rhombohedral ordered Zn₀.₄Cd₀.₆S₀.₆Se₀.₄ in R3m; PET-OMat-S (machine-learned potential); K0: 52 GPa